We ran PBEsol on InGaSb2 (Pmc21) (remark: without LO-TO splitting) and found that its highest phonon wavenumber at q = 0 (without LO–TO splitting) is 209 cm^-1.
We ran SevenNet-0 (machine-learned potential) on Fe4CoAl2 (R-3m) (remark: without LO-TO splitting) and found that its highest phonon wavenumber at q = 0 (without LO–TO splitting) is 340 cm^-1.
We ran PBEsol on SrPtTeO6 (P312) (remark: without LO-TO splitting) and found that its highest phonon wavenumber at q = 0 (without LO–TO splitting) is 657 cm^-1.
We ran PBEsol on Cs2GeI4 (I4/mmm) (remark: without LO-TO splitting) and found that its highest phonon wavenumber at q = 0 (without LO–TO splitting) is 91 cm^-1.
When La4PdNi (P4/mcc) is calculated with PBEsol (remark: without LO-TO splitting), the highest phonon wavenumber at q = 0 (without LO–TO splitting) is 129 cm^-1.
When Rb3HCl2 (P-3m1) is calculated with PET-OMAD-S (machine-learned potential) (remark: without LO-TO splitting), the highest phonon wavenumber at q = 0 (without LO–TO splitting) is 596 cm^-1.
We ran PBEsol on Pb5SSe2Te2 (I4mm) (remark: without LO-TO splitting) and found that its highest phonon wavenumber at q = 0 (without LO–TO splitting) is 194 cm^-1.
When PbCuF4 (C2/m) is calculated with PBEsol (remark: without LO-TO splitting), the highest phonon wavenumber at q = 0 (without LO–TO splitting) is 450 cm^-1.
When Mg2Pt4Pd2B (I4/mmm) is calculated with PBEsol (remark: without LO-TO splitting), the highest phonon wavenumber at q = 0 (without LO–TO splitting) is 655 cm^-1.
We ran PBEsol on SrO3 (Aea2) (remark: without LO-TO splitting) and found that its highest phonon wavenumber at q = 0 (without LO–TO splitting) is 916 cm^-1.
We ran PET-OMAD-S (machine-learned potential) on Ti5Ru4Rh (P4/mmm) (remark: without LO-TO splitting) and found that its highest phonon wavenumber at q = 0 (without LO–TO splitting) is 367 cm^-1.
When Ba3MoO6 (C2/m) is calculated with PBEsol (remark: without LO-TO splitting), the highest phonon wavenumber at q = 0 (without LO–TO splitting) is 747 cm^-1.
We ran PBEsol on AcCuTeO6 (P312) (remark: without LO-TO splitting) and found that its highest phonon wavenumber at q = 0 (without LO–TO splitting) is 681 cm^-1.
We ran PBEsol on Ni2Sn2Sb (P21/m) (remark: without LO-TO splitting) and found that its highest phonon wavenumber at q = 0 (without LO–TO splitting) is 228 cm^-1.
We ran PET-OMAD-S (machine-learned potential) on Hf2ZrTiN4 (P3m1) (remark: without LO-TO splitting) and found that its highest phonon wavenumber at q = 0 (without LO–TO splitting) is 657 cm^-1.
We ran PBEsol on K2CdGeO4 (I-4) (remark: without LO-TO splitting) and found that its highest phonon wavenumber at q = 0 (without LO–TO splitting) is 723 cm^-1.
When Zr4CN3 (P-3m1) is calculated with PBEsol (remark: without LO-TO splitting), the highest phonon wavenumber at q = 0 (without LO–TO splitting) is 676 cm^-1.
We ran PBEsol on BaCdBiF (P4/nmm) (remark: without LO-TO splitting) and found that its highest phonon wavenumber at q = 0 (without LO–TO splitting) is 208 cm^-1.
We ran PET-OMat-S (machine-learned potential) on CaYRh2 (P4/mmm) (remark: without LO-TO splitting) and found that its highest phonon wavenumber at q = 0 (without LO–TO splitting) is 231 cm^-1.
We ran PBEsol on Fe2CoPtNi2 (P4mm) (remark: without LO-TO splitting) and found that its highest phonon wavenumber at q = 0 (without LO–TO splitting) is 285 cm^-1.
We ran PBEsol on YIr2GaSi (P4/nmm) (remark: without LO-TO splitting) and found that its highest phonon wavenumber at q = 0 (without LO–TO splitting) is 474 cm^-1.
When Ca2CdO3 (Immm) is calculated with PBEsol (remark: without LO-TO splitting), the highest phonon wavenumber at q = 0 (without LO–TO splitting) is 410 cm^-1.
We ran PET-MAD-S 1.6+D3(BJ) (machine-learned potential) on AlAsSiS (P3m1) (remark: without LO-TO splitting) and found that its highest phonon wavenumber at q = 0 (without LO–TO splitting) is 495 cm^-1.
We ran PBEsol on Ni7Cu3 (C2/m) (remark: without LO-TO splitting) and found that its highest phonon wavenumber at q = 0 (without LO–TO splitting) is 296 cm^-1.
We ran PBEsol on SrPtAuAl5 (Imm2) (remark: without LO-TO splitting) and found that its highest phonon wavenumber at q = 0 (without LO–TO splitting) is 431 cm^-1.
When Ti2NbIn (Fm-3m) is calculated with PBEsol (remark: without LO-TO splitting), the highest phonon wavenumber at q = 0 (without LO–TO splitting) is 245 cm^-1.
We ran PBEsol on MnPtCuAl (F-43m) (remark: without LO-TO splitting) and found that its highest phonon wavenumber at q = 0 (without LO–TO splitting) is 280 cm^-1.
When RbLiRhF6 (P312) is calculated with PBEsol (remark: without LO-TO splitting), the highest phonon wavenumber at q = 0 (without LO–TO splitting) is 596 cm^-1.
When AuGaS2 (R-3m) is calculated with PBEsol (remark: without LO-TO splitting), the highest phonon wavenumber at q = 0 (without LO–TO splitting) is 441 cm^-1.
We ran PBEsol on Au3AgIn5 (I-4m2) (remark: without LO-TO splitting) and found that its highest phonon wavenumber at q = 0 (without LO–TO splitting) is 157 cm^-1.
We ran PBEsol on Cs2PoCl2Br4 (I4/mmm) (remark: without LO-TO splitting) and found that its highest phonon wavenumber at q = 0 (without LO–TO splitting) is 254 cm^-1.
When Ti5IrGa2 (I4/mmm) is calculated with PBEsol (remark: without LO-TO splitting), the highest phonon wavenumber at q = 0 (without LO–TO splitting) is 288 cm^-1.